We ran r2SCAN+rVV10 on PtPd<sub>5</sub>As (platinum palladium arsenide) (space group P4/mmm, No. 123) (+1.5% biaxial strain in the (001) plane, other dimensions held) and found that its DOS near E<sub>F</sub> (about ±0.2 eV) is 0.649 states/eV per atom.
When the Pd-Au-Ga compound PdAu<sub>3</sub>Ga<sub>6</sub> (space group P3m1, No. 156) (at 4 GPa) is calculated with PBEsol, the DOS near E<sub>F</sub> (about ±0.2 eV) is 0.300 states/eV per atom.
We ran PBEsol on the Zr-Ti-Sn-Ga compound Zr<sub>3</sub>Ti<sub>3</sub>Sn<sub>2</sub>Ga (space group P-62m, No. 189) and found that its DOS near E<sub>F</sub> (about ±0.2 eV) is 0.838 states/eV per atom, its G<sub>Hill</sub> is 67.40 GPa, its Young's modulus (Voigt–Reuss–Hill average) is 170.7 GPa, its C<sub>11</sub> is 212.3 GPa, its C<sub>12</sub> is 74.98 GPa and its C<sub>13</sub> is 92.28 GPa.
When the Hf-Sn-Bi compound Hf<sub>6</sub>SnBi<sub>2</sub> (space group P-62m, No. 189) (-3% uniaxial strain along [0001]) is calculated with PBEsol, the DOS near E<sub>F</sub> (about ±0.2 eV) is 0.687 states/eV per atom, the strain energy per atom is 6.606 meV atom⁻¹ and the stress along the uniaxial loading direction (positive for tension) is -2.546 GPa.
When Sc<sub>2</sub>TiZnN (scandium titanium zinc nitride) (space group P4/mmm, No. 123) (-1.5% uniaxial strain along [001]) is calculated with LDA, the DOS near E<sub>F</sub> (about ±0.2 eV) is 0.550 states/eV per atom, the strain energy per atom is 3.372 meV atom⁻¹ and the stress along the uniaxial loading direction (positive for tension) is -4.639 GPa.
We ran r2SCAN on the Ag-Li compound Ag<sub>8</sub>Li (space group P-3m1, No. 164) (-2.25% uniaxial strain along [0001], other dimensions held) and found that its DOS near E<sub>F</sub> (about ±0.2 eV) is 0.261 states/eV per atom, its strain energy per atom is 4.501 meV atom⁻¹ and its stress along the uniaxial loading direction (positive for tension) is -3.606 GPa.
When the Pt-Sn compound Pt<sub>5</sub>Sn<sub>2</sub> (space group P4/mmm, No. 123) is calculated with SG4, the DOS near E<sub>F</sub> (about ±0.2 eV) is 0.199 states/eV per atom.
We ran PBEsol on TlCuGa2Te4 (space group I-42m) and found that its DOS near E<sub>F</sub> (about ±0.2 eV) is 0.546 states/eV per atom.
We ran HISS+SOC on Zr<sub>3</sub>Ti<sub>3</sub>Sn<sub>2</sub>Ge (zirconium titanium tin germanide) (space group P-62m, No. 189) and found that its DOS near E<sub>F</sub> (about ±0.2 eV) is 0.427 states/eV per atom.
We ran r2SCAN on the Fe-Tl compound FeTl<sub>2</sub> (space group I4<sub>1</sub>/amd, No. 141) and found that its DOS near E<sub>F</sub> (about ±0.2 eV) is 0.579 states/eV per atom, its electron spin polarization in an energy window around E<sub>F</sub> is -47.09 % and its max. atomic spin moment m<sub>s</sub> is 2.803 μ_B.
We ran r2SCAN on NiCu4Al2 (space group R-3m) (+2.4% uniaxial strain along [11-20]) and found that its DOS near E<sub>F</sub> (about ±0.2 eV) is 0.356 states/eV per atom, its strain energy per atom is 2.096 meV atom⁻¹ and its stress along the uniaxial loading direction (positive for tension) is 2.461 GPa.
When the Rh-Ru compound RhRu<sub>7</sub> (space group Fm-3m, No. 225) is calculated with BEEF-vdW, the DOS near E<sub>F</sub> (about ±0.2 eV) is 1.101 states/eV per atom.
We ran HISS+SOC on MAX-phase niobium gallium carbide (-0.5% uniaxial strain along [0001]) and found that its DOS near E<sub>F</sub> (about ±0.2 eV) is 0.334 states/eV per atom, its strain energy per atom is 0.286 meV atom⁻¹ and its stress along the uniaxial loading direction (positive for tension) is -1.091 GPa.
We ran vdW-DF on the Fe-Co-Pt-Ni compound FeCoPtNi (space group Pmmm, No. 47) and found that its DOS near E<sub>F</sub> (about ±0.2 eV) is 0.706 states/eV per atom, its ⟨v<sub>F</sub>⟩ is 3.717 10⁵ m/s, its electron spin polarization in an energy window around E<sub>F</sub> is -42.65 % and its max. atomic spin moment m<sub>s</sub> is 2.818 μ_B.
We ran r2SCAN on the Ti-Mo-Ru compound TiMoRu<sub>2</sub> (space group P4/mmm, No. 123) (-1.6% biaxial strain in the (100) plane) (remark: doubtful: the average over energy may be far from the value at the Fermi level itself, and can even change the other way) and found that its DOS near E<sub>F</sub> (about ±0.2 eV) is 0.696 states/eV per atom.
We ran r2SCAN on Sc3Ir4Zn (space group R-3m) and found that its DOS near E<sub>F</sub> (about ±0.2 eV) is 0.353 states/eV per atom.